First-principles data

r2SCAN meta-GGA gives a (100) film of Hf2IrCo2 (about 10 Å thick (on the ordered crystal's own axes), with Ru for the outermost Co) a work function φ of 3.84 eV.